Computed values

PET-OMat-S (machine-learned potential) run on δ-HfN, neutral V_N, N-rich environment, 32 atoms per supercell finished: defect formation energy = 3.37 eV
DFT-PBE run on MgZnSe2 (P3m1), neutral Mg vacancy (site 2 of 3), 36-atom cell, from the pure elements finished: defect formation energy = 4.84 eV
DFT-PBE run on Sn2Si4C5Ge (Pm), neutral V_Si (site 4 of 4), 24 atoms per supercell, pure elements as reference finished: defect formation energy = 5.99 eV
DFT-PBEsol run on Co3NiSi8 (Cmmm), neutral O_i, 24 atoms per supercell, pure elements as reference (remark: doubtful) finished: defect formation energy = -0.64 eV
DFT (LDA) run on SiGe (Pmma), neutral Si-on-Ge antisite, under -1.2% of biaxial strain in the (100) plane ({110} on the underlying cubic axes), 32-atom cell, Si-rich (remark: doubtful: it includes the strain energy of another functional's geometry) finished: defect formation energy = 0.05 eV
DFT-PBE run on cubic InN, neutral V_In, N-rich environment, 32 atoms per supercell (remark: doubtful: it includes the strain energy of another functional's geometry) finished: defect formation energy = 6.11 eV
DFT (LDA) run on Zr4CrN5 (Immm), neutral Zr vacancy (site 2 of 2), 30-atom cell, from the pure elements (remark: doubtful: it includes the strain energy of another functional's geometry) finished: defect formation energy = 4.61 eV
DFT (r2SCAN) run on ThGaSi (I-4m2), neutral Si_Ga, 30 atoms per supercell, pure elements as reference finished: defect formation energy = 0.12 eV
optB88-vdW run on Ru4Ge3Si (R3), neutral Ru-on-Si antisite, 32-atom cell, from the pure elements (remark: doubtful: it includes the strain energy of another functional's geometry) finished: defect formation energy = 2.48 eV
PET-MAD-S 1.6 (machine-learned potential) run on Nb2W2S5Se3 (P3m1), neutral V_S (site 5 of 5), 36 atoms per supercell, pure elements as reference (remark: doubtful: it includes the strain energy of another functional's geometry) finished: defect formation energy = 3.85 eV
revPBE run on orthorhombic BaTiO3, neutral V_O (next to 1 Ti), 30 atoms per supercell, pure elements as reference (remark: doubtful: it includes the strain energy of another functional's geometry) finished: defect formation energy = 5.42 eV
DFT-PBE run on wurtzite GaAs, neutral V_As, As-rich environment, 36 atoms per supercell (remark: doubtful: it includes the strain energy of another functional's geometry) finished: defect formation energy = 2.74 eV
MACE-MPA-0 (machine-learned potential) run on Ba2SrTi3O9 (P4mm), neutral V_Ti (site 2 of 3), 30 atoms per supercell, pure elements as reference finished: defect formation energy = 13.71 eV
optB88-vdW run on WMoSe4 (P-3m1), neutral Se-on-W antisite, 36-atom cell, from the pure elements (remark: doubtful: it includes the strain energy of another functional's geometry) finished: defect formation energy = 5.04 eV
SevenNet-l3i5 (machine-learned potential) run on InAl4P5 (Cm), neutral Al vacancy (site 2 of 4), 30-atom cell, from the pure elements finished: defect formation energy = 4.05 eV
MS2 run on coesite (SiO2) (C2/c), neutral V_O (site 3 of 5), O-rich environment, 24 atoms per supercell (remark: doubtful: it includes the strain energy of another functional's geometry) finished: defect formation energy = 5.96 eV
SevenNet-l3i5 (machine-learned potential) run on α-GaN, neutral N_i, N-rich environment, 36 atoms per supercell finished: defect formation energy = 3.51 eV
PET-OMat-S (machine-learned potential) run on Ge3Si3N8 (P3), neutral N vacancy (site 3 of 8), 28-atom cell, from the pure elements finished: defect formation energy = 4.81 eV
DFT (r2SCAN) run on CoNi3Al4 (Im-3m), neutral B_i, 32 atoms per supercell, pure elements as reference (remark: doubtful: it includes the strain energy of another functional's geometry) finished: defect formation energy = 3.58 eV
r2SCAN+D3(BJ)-ATM run on Y2BiO2 (I4/mmm), neutral V_Y, 25 atoms per supercell, pure elements as reference (remark: doubtful: it includes the strain energy of another functional's geometry) finished: defect formation energy = 7.94 eV
DFT-PBE run on GaAlNAs (P3m1), neutral Ga_Al (site 1 of 3), 36 atoms per supercell, pure elements as reference finished: defect formation energy = 0.52 eV
DFT (LDA) run on Ga7PAs4Sb2 (Cm), neutral Sb_As (site 2 of 4), 42 atoms per supercell, pure elements as reference (remark: doubtful: it includes the strain energy of another functional's geometry) finished: defect formation energy = 0.30 eV
DFT (r2SCAN) run on δ-MoN (P6_3mc), neutral O_i, N-rich environment, 32 atoms per supercell (remark: doubtful: it includes the strain energy of another functional's geometry) finished: defect formation energy = 4.22 eV
DFT-PBEsol run on RuO2 (P4_2/mnm), neutral F_i, O-rich environment, 24 atoms per supercell finished: defect formation energy = 1.81 eV
DFT-PBE run on PdNiGe (P4/nmm), neutral V_Ni, 24 atoms per supercell, pure elements as reference finished: defect formation energy = 0.90 eV
optB88-vdW run on Hf3TiO8 (I-42m), neutral V_O (3-fold site), 24 atoms per supercell, pure elements as reference finished: defect formation energy = 6.52 eV
DFT (r2SCAN) run on LuScSi2O7 (C2), neutral V_O (site 2 of 4), 33 atoms per supercell, pure elements as reference finished: defect formation energy = 6.46 eV
MACE-MPA-0+D3(BJ) (machine-learned potential) run on bronze-phase TiO2, neutral V_Ti (5-fold site), O-rich environment, 36 atoms per supercell finished: defect formation energy = 2.40 eV
DFT (r2SCAN) run on MgCu4Sn (F-43m), neutral Cu vacancy, 24-atom cell, from the pure elements finished: defect formation energy = 1.13 eV
DFT (LDA) run on CoNi3Si8 (Pm-3m), neutral V_Ni, 24 atoms per supercell, pure elements as reference finished: defect formation energy = 2.65 eV
RPBE run on CaF2-type NiSi2, neutral Ni_Si, Ni-rich environment, 24 atoms per supercell (remark: doubtful: it includes the strain energy of another functional's geometry) finished: defect formation energy = -0.72 eV
rev-vdW-DF2 run on TaNbW2Se8 (Pmm2), neutral Se vacancy (site 4 of 4), 24-atom cell, from the pure elements finished: defect formation energy = 3.45 eV